First-principles data

## isolated neutral La–Pb diatomic system, lowest electronic state found, relative to the separate atoms
scalar-relativistic r²SCAN results
remark: not checked against measurements
interaction energy (0.9 Å apart): 600.6 eV
interaction energy (1 Å apart): 382.6 eV
interaction energy (1.1 Å apart): 248.5 eV